DFT results

formula & space group & method & permittivity at 633 nm (ε1) & permittivity at 633 nm (ε2) \\
\hline
CaPtSn4 & P21/m & r2SCAN meta-GGA & -11 & 23 \\
tetragonal YCu$_4$As$_2$ & P4$_2$/mnm & r2SCAN meta-GGA & 11 & 17 \\
monoclinic TaMo & P2$_1$/m & r2SCAN meta-GGA & -1.2 & 25 \\
monoclinic TaNi$_2$Se$_2$S & P2$_1$/m & r2SCAN+rVV10 & 11 & 10 \\
orthorhombic Ni$_3$AsS & Pmc2$_1$ & r2SCAN meta-GGA & -4.2 & 20 \\
tetragonal Sr$_2$Mg$_4$Zn$_3$Ga & P-4m2 & r2SCAN meta-GGA & -15 & 10 \\
MgRhPdGe & F-43m & r2SCAN meta-GGA & -0.40 & 8.6 \\
orthorhombic La$_2$Zn$_5$Pb & Cmcm & r2SCAN meta-GGA & 0.80 & 24 \\
tetragonal MgCuAg$_2$ & I-4m2 & r2SCAN meta-GGA & -16 & 2.3 \\
monoclinic Pd$_4$Sn$_3$Si & Pm & r2SCAN meta-GGA & -1.6 & 26 \\
monoclinic V$_2$W$_2$Mo$_3$ & C2/m & r2SCAN meta-GGA & -2.1 & 28 \\
LaAgAl3 & I4mm & r2SCAN meta-GGA & -3.6 & 27 \\
rhombohedral RhPdPt$_2$ & R-3m & r2SCAN meta-GGA & -23 & 24 \\
tetragonal Ca$_2$Pt$_3$CuGe$_4$ & P-4m2 & r2SCAN meta-GGA & -11 & 13 \\
monoclinic Cu$_2$Au$_8$Ga & C2/m & r2SCAN meta-GGA & -12 & 8.3 \\
orthorhombic TiNiRuRh & Pmmm & r2SCAN meta-GGA & 5.0 & 44 \\
Zr2Co2Pd & P4/mbm & r2SCAN meta-GGA & 1.7 & 30 \\
orthorhombic NiCoPdS$_4$ & Imma & r2SCAN meta-GGA & 2.7 & 17 \\
tetragonal Mg$_4$GaSn$_2$ & I4/mmm & r2SCAN meta-GGA & -12 & 33 \\
tetragonal SrMg$_2$Ir$_2$ & I4/mmm & r2SCAN meta-GGA & 11 & 26 \\
hexagonal Cu$_{10}$Al$_3$ & P6$_3$/m & r2SCAN meta-GGA & -16 & 6.5 \\
trigonal Zr$_4$As$_3$P & P-3m1 & r2SCAN meta-GGA & -1.5 & 18 \\
trigonal Ca$_3$Cu$_4$Sb$_4$ & P-3m1 & r2SCAN meta-GGA & 9.0 & 13 \\
tetragonal LaRh$_2$ZnSi & P4/nmm & r2SCAN meta-GGA & 2.3 & 20 \\
tetragonal CaIrBi$_2$ & P4/nmm & r2SCAN+rVV10 & -3.6 & 19 \\
orthorhombic Ca$_2$CuN & Cmcm & r2SCAN meta-GGA & 1.3 & 10 \\
TiRhPdZn & I-4m2 & r2SCAN meta-GGA & 4.3 & 25 \\
monoclinic Ta$_2$VMo$_6$ & C2/m & r2SCAN meta-GGA & -2.6 & 29 \\
Ti4AuGeN2 & P-6m2 & r2SCAN meta-GGA & 1.2 & 19 \\
monoclinic La$_2$Ir$_2$Ga$_3$ & C2/m & r2SCAN meta-GGA & -0.18 & 17 \\
orthorhombic LuNiGe & Pnma & r2SCAN meta-GGA & 3.1 & 18 \\
CaAu5 & F-43m & r2SCAN meta-GGA & -7.8 & 16 \\